DFT results

formula; symmetry; theory; density [g/cm³]; states at Fermi level [per eV per atom]
Ni₂La₂I; P6̄m2; DFT (PBEsol); 6.97; 0.89